DFT results

We ran r2SCAN on a pair of O atoms occupying interstitial sites in cubic Al (space group Fm-3m) (108-site supercell) and found that its O–O interatomic distance (most energetically favourable geometry identified) is 2.68 Å.